{"formula": "monoclinic HfO2(-111) hydroxylated to 2.3 bridged and 2.3 terminal OH groups/nm²", "case": "N atom (in C9H17HfN2O3; bonded to 2 C and Hf, and to Hf of the surface; one of 2 alike) of the adsorbed product of the step O-Hf(C5H5)(NMe2)2* + O3 → O-Hf(C5H5)(NMe2)(NMeCH2-OOOH)* (earlier: HfCp(NMe2)3 binds at O-H and loses NMe2 as HNMe2), θ = 0.76 nm⁻²", "xc": "PBEsol ΔSCF on r2SCAN+rVV10 geometries", "remark": "not checked against measurements; the product may have lower forms", "N 1s core-level shift relative to N bonded to 2 C and one Hf in gas-phase CpHf(NMe2)3 [eV]": 0.15}